First-principles data

Calculations on Cd4HgS2Se3 in No. 8 with PET-OMAD-S+D3(BJ) (machine-learned potential) yield an average volume per atom of 26.0 Å³ per atom.
With DFT-PBEsol, we obtain for O-site Se (SeO) in modified-fluorite ruthenium dioxide (1 out of 32) a density of states within about 0.4 eV of the Fermi energy of 0.562 states/eV per atom.